Computed values

## tetragonal Cu1 Ga2 La1 Rh1 in P4/nmm
r²SCAN results
plasma energy ħω_p: 4.59 eV
RMS Fermi velocity: 4.53 ×10⁵ m/s
ρ·λ: 11.4 ×10⁻¹⁶ Ω m²
lowest plasma frequency ωp: 3.12 eV
max. plasma freq.: 5.17 eV
ρλ product along the best axis: 8.94 ×10⁻¹⁶ Ω m²

## orthorhombic B2 Co1 Mo2 in Immm
r²SCAN results
principal EFG component Vzz at the Mo site: 0.31 ×10²¹ V/m²
electric field gradient asymmetry η at the molybdenum nucleus: 0.13
unsigned quadrupole coupling constant (QCC) of Mo: 0.163 MHz
highest Mo NQR frequency: 0.049 MHz
principal EFG component Vzz at the Co site: 3.46 ×10²¹ V/m²
electric field gradient asymmetry η at the cobalt nucleus: 0.85

## rhombohedral Cu8 Ga1 Sc3 in R3m
r²SCAN results
average volume per atom: 14.2 A^3/atom

## monoclinic Cs3 F4 Li1 in C2/m
r²SCAN results
electron DOS effective mass: 0.48 m_e
effective density of states in the conduction band at 300 K: 8.3e+18 per cm³
energy separation between the two lowest conduction bands: 0.48 eV
mh*: 8.6 m_e
m*_DOS,h: 9.4 m_e
effective valence band density of states (300 K): 7.2e+20 per cm³

## AuZnSn2 in R3m
r²SCAN results
average interband contribution to Im(ε) in the 800–2500 nm range: 35

## HfNbMo2 in Fm-3m
r²SCAN results
R(450 nm): 50 %
R(550 nm): 50 %
R(633 nm): 54 %
R(650 nm): 56 %

## triclinic C48H20Cl4 in P-1
r2SCAN+rVV10 results
electron DOS effective mass: 8.3 m_e
effective density of states in the conduction band at 300 K: 6e+20 per cm³
energy separation between the two lowest conduction bands: 0.00 eV
mh*: 13 m_e
m*_DOS,h: 7.0 m_e
effective valence band density of states (300 K): 4.6e+20 per cm³

## La2IrAu3Ge4 in P4mm
r²SCAN results
bulk elastic modulus: 115 GPa

## monoclinic F11 O1 V3 in P21
r2SCAN+U+rVV10 results
net magnetic moment μ: 0.00 μB/atom

## La2NiZn5 in Cmcm
r²SCAN results
average volume per atom: 19.8 A^3/atom

## C18H9Cl3FeI2 in P-1
r2SCAN+rVV10 results
principal EFG component Vzz at the Fe site: 10.9 ×10²¹ V/m²
electric field gradient asymmetry η at the iron nucleus: 0.21

## rhombohedral I6 Na2 Pm1 Rb1 in R3
r2SCAN+rVV10 results
electron eff. mass (ab plane): 13 m_e
electron effective mass along the c axis: 6.3 m_e